PW91 predicts that α-Ti (P63/mmc) has a basal-plane resistivity scaling figure of merit (ρ0λ) of 12.66 10⁻¹⁶ Ω m² and a bulk resistivity × MFP, c direction of 10.06 10⁻¹⁶ Ω m². PBE+D3(BJ) predicts that beta-Sn (#141) (+2.4% (001) biaxial strain, out-of-plane dimension fixed) has a basal-plane resistivity scaling figure of merit (ρ0λ) of 8.067 10⁻¹⁶ Ω m², a bulk resistivity × MFP, c direction of 9.469 10⁻¹⁶ Ω m² and an average of the two in-plane principal stresses (tension taken as positive) of 2.517 GPa. PBEsol predicts that L12 In3Y ((001) biaxial strain, ε = -0.5%) has a basal-plane resistivity scaling figure of merit (ρ0λ) of 10.66 10⁻¹⁶ Ω m², a bulk resistivity × MFP, c direction of 11.17 10⁻¹⁶ Ω m², a strain energy of 0.531 meV per atom and an average of the two in-plane principal stresses (tension taken as positive) of -0.678 GPa. r2SCAN gives AlCuPt2 (#156) (with the lattice vectors of Ag2CuAl) a basal-plane resistivity scaling figure of merit (ρ0λ) of 10.23 10⁻¹⁶ Ω m² and a bulk resistivity × MFP, c direction of 38.40 10⁻¹⁶ Ω m². r2SCAN predicts that TiS (#129) (with the lattice vectors of ZrS) has a basal-plane resistivity scaling figure of merit (ρ0λ) of 5.789 10⁻¹⁶ Ω m² and a bulk resistivity × MFP, c direction of 73.36 10⁻¹⁶ Ω m². PBEsol gives W3Re2 (R-3m) a basal-plane resistivity scaling figure of merit (ρ0λ) of 5.482 10⁻¹⁶ Ω m², a bulk resistivity × MFP, c direction of 7.512 10⁻¹⁶ Ω m², a ν (Hill average) of 0.302, a speed of sound (longitudinal, polycrystalline) of 5.267 km s⁻¹, a S-wave velocity of the polycrystalline material of 2.807 km s⁻¹ and a θD from elastic constants of 376.3 K. r2SCAN gives Zr2CN (P-3m1) a basal-plane resistivity scaling figure of merit (ρ0λ) of 22.85 10⁻¹⁶ Ω m² and a bulk resistivity × MFP, c direction of 8.465 10⁻¹⁶ Ω m². PBEsol predicts that Ta2HfC3 (I4/mmm) has a basal-plane resistivity scaling figure of merit (ρ0λ) of 9.370 10⁻¹⁶ Ω m², a bulk resistivity × MFP, c direction of 8.716 10⁻¹⁶ Ω m², a ν (Hill average) of 0.211, a speed of sound (longitudinal, polycrystalline) of 6.580 km s⁻¹, a S-wave velocity of the polycrystalline material of 3.983 km s⁻¹ and a θD from elastic constants of 584.0 K. r2SCAN predicts that WC-type MoN (#187) has a basal-plane resistivity scaling figure of merit (ρ0λ) of 6.151 10⁻¹⁶ Ω m² and a bulk resistivity × MFP, c direction of 4.610 10⁻¹⁶ Ω m². RPBE predicts that TiMoC (P3m1) has a basal-plane resistivity scaling figure of merit (ρ0λ) of 19.66 10⁻¹⁶ Ω m² and a bulk resistivity × MFP, c direction of 17.73 10⁻¹⁶ Ω m². PBEsol gives Al2TaZr (#123) a basal-plane resistivity scaling figure of merit (ρ0λ) of 10.94 10⁻¹⁶ Ω m², a bulk resistivity × MFP, c direction of 11.59 10⁻¹⁶ Ω m², a ν (Hill average) of 0.294, a speed of sound (longitudinal, polycrystalline) of 5.358 km s⁻¹, a S-wave velocity of the polycrystalline material of 2.893 km s⁻¹ and a θD from elastic constants of 370.6 K. PBEsol predicts that La2C (#166) has a basal-plane resistivity scaling figure of merit (ρ0λ) of 14.68 10⁻¹⁶ Ω m² and a bulk resistivity × MFP, c direction of 34.78 10⁻¹⁶ Ω m². PBEsol gives Nb2TaC3 (#164) a basal-plane resistivity scaling figure of merit (ρ0λ) of 7.755 10⁻¹⁶ Ω m², a bulk resistivity × MFP, c direction of 7.943 10⁻¹⁶ Ω m², a ν (Hill average) of 0.228, a speed of sound (longitudinal, polycrystalline) of 7.812 km s⁻¹, a S-wave velocity of the polycrystalline material of 4.638 km s⁻¹ and a θD from elastic constants of 687.8 K. PBEsol gives NiAs-type SnCu (P63/mmc) a basal-plane resistivity scaling figure of merit (ρ0λ) of 8.509 10⁻¹⁶ Ω m² and a bulk resistivity × MFP, c direction of 10.03 10⁻¹⁶ Ω m². PBEsol gives NbTaC (#156) a basal-plane resistivity scaling figure of merit (ρ0λ) of 28.35 10⁻¹⁶ Ω m², a bulk resistivity × MFP, c direction of 24.47 10⁻¹⁶ Ω m², a ν (Hill average) of 0.288, a speed of sound (longitudinal, polycrystalline) of 6.041 km s⁻¹, a S-wave velocity of the polycrystalline material of 3.298 km s⁻¹ and a θD from elastic constants of 457.5 K. PBEsol gives Nb2CSi (#187) (with the lattice vectors of W2CSi) a basal-plane resistivity scaling figure of merit (ρ0λ) of 12.67 10⁻¹⁶ Ω m² and a bulk resistivity × MFP, c direction of 20.61 10⁻¹⁶ Ω m².